PBEsol predicts that LaAg2Si2 (space group No. 69) has a density of states within about 0.4 eV of the Fermi energy of 0.270 states/eV per atom.

optB86b-vdW predicts that VCrW (space group No. 107) has a volume of 13.4 A^3/atom.

PBEsol predicts that Ni8SnGe (space group No. 12) has a Hill shear modulus of 56.00 GPa, an E_Hill of 151.8 GPa, a Poisson's ratio ν_H in the Hill approximation of 0.355, a longitudinal sound velocity v_l (polycrystalline) of 5.357 km s⁻¹, a transverse acoustic velocity v_T in polycrystalline form of 2.539 km s⁻¹ and a θ_D from the mean sound velocity of 365.2 K.

PBEsol predicts that TaW2MoAs4 (space group Amm2) (remark: without LO-TO splitting) has a highest Γ-point phonon frequency of 280 1/cm.

LDA gives InGaAlP3 (space group No. 36) a ΔE_f of -0.41 eV per atom.

PBEsol gives Ti4GeSi (space group I422) an elastic stiffness coefficient c33 of 289.6 GPa, an elastic stiffness coefficient c44 of 126.9 GPa, a polarization-averaged intraband plasma energy of 3.157 eV, an ω_p (basal plane) of 2.650 eV, an ω_p ∥ c of 3.982 eV and an orientation-averaged ρλ product of 18.42 10⁻¹⁶ Ω m².

r2SCAN gives Cs2KAlCl6 (space group No. 225) a volume of 30.2 A^3/atom.

PBEsol predicts that Al4NPAs2 (space group I-4) has a K_0 of 97 GPa.

HISS gives Y2IrSi (space group No. 38) (-2% uniaxial strain along [001]) a density of states within about 0.2 eV of the Fermi energy of 0.447 states/eV per atom, a ⟨v_F⟩ of 4.146 10⁵ m/s, a strain energy per atom of 2.437 meV/atom and a longitudinal stress in uniaxial tension (+) or compression (−) of -1.772 GPa.

PBEsol predicts that MgSc2GeO6 (space group No. 148) has a θ_D from the mean sound velocity of 651.6 K.

r2SCAN0 gives Cd3ZnSe3Te (space group No. 8) a calculated smallest direct gap of 2.258 eV.

r2SCAN+D3(BJ) gives PtSeSO8 (space group Cm) (-0.8% biaxial strain in the (010) plane) a lowest Γ-point phonon frequency excluding acoustic modes (imaginary reported as negative) of 69.45 1/cm.

r2SCAN gives RbMgAuSe2 (space group Cmme) (on the lattice of RbMgAuTe2) a nearest-neighbor distance averaged over all atoms of 2.776 Å and a mean distance d_avg of the 3 nearest atoms from the Se site of 2.585 Å.

optPBE-vdW predicts that GeSi5C2 (space group R3m) has a volume of 15.5 A^3/atom.

HSE06 predicts that Sr3PbO4 (space group No. 38) (remark: doubtful: it includes the strain energy of another functional's geometry) has a ΔE_f of -2.31 eV per atom.

RPA@r2SCAN predicts that ZnSc2O (space group No. 160) (remark: doubtful: it includes the strain energy of another functional's geometry) has a ΔE_f of -1.57 eV per atom.